IrWGe (F-43m) was studied in HSE06, where its wavenumber of the lowest-lying optical phonon at the Brillouin zone centre (negative if imaginary) equals 181.6 cm^-1.
Pb2BiSbSe5 (Cm) was studied in PBEsol, where its wavenumber of the lowest-lying optical phonon at the Brillouin zone centre (negative if imaginary) equals -42.54 cm^-1.